Calculated properties

With r2SCAN + SOC, we obtain for AgGeSiP3 (Cm) (remark: The undoped crystal's own electrons and holes change the coefficient by 10 μV/K or more up to 10²⁰ per cm³ at 300 K, up to 10²⁰ at 600 K and up to 10²⁰ at 900 K, and the second set's often at heavier doping and lower temperature too. Those values, of which some even have their sign reversed, hang on the overlap, and on giving electrons and holes the same relaxation time. r2SCAN can close a real gap. HSE06 gives these bands a gap of 0.31 eV) a thermopower of the undoped material at 300 K assuming DOS-proportional scattering of -27 μV K⁻¹, a thermopower of the undoped material at 600 K assuming DOS-proportional scattering of -14 μV K⁻¹ and a thermopower of the undoped material at 900 K assuming DOS-proportional scattering of -7 μV K⁻¹. Calculations on hexagonal B₄HfIr₃ (P6₃/m, #176) with HSE06 + SOC yield a thermopower of the undoped material at 300 K assuming DOS-proportional scattering of 30 μV K⁻¹, a thermopower of the undoped material at 600 K assuming DOS-proportional scattering of 28 μV K⁻¹ and a thermopower of the undoped material at 900 K assuming DOS-proportional scattering of 23 μV K⁻¹. With HSE06 + SOC, we obtain for cubic Ag₂Ge₃Li₃ (Pn3̄m, #224) a thermopower of the undoped material at 300 K assuming DOS-proportional scattering of -2 μV K⁻¹, a thermopower of the undoped material at 600 K assuming DOS-proportional scattering of 7 μV K⁻¹ and a thermopower of the undoped material at 900 K assuming DOS-proportional scattering of 12 μV K⁻¹. Calculations on In2SnSe (I-42d) with r2SCAN + SOC (remark: The undoped crystal's own electrons and holes change the coefficient by 10 μV/K or more up to 10¹⁹ per cm³ at 300 K, up to 10²⁰ at 600 K and up to 10²⁰ at 900 K, and the second set's often at heavier doping and lower temperature too. Those values, of which some even have their sign reversed, hang on the gap, and on giving electrons and holes the same relaxation time. r2SCAN can close a real gap) yield a thermopower of the undoped material at 300 K assuming DOS-proportional scattering of -47 μV K⁻¹, a thermopower of the undoped material at 600 K assuming DOS-proportional scattering of -28 μV K⁻¹ and a thermopower of the undoped material at 900 K assuming DOS-proportional scattering of -21 μV K⁻¹.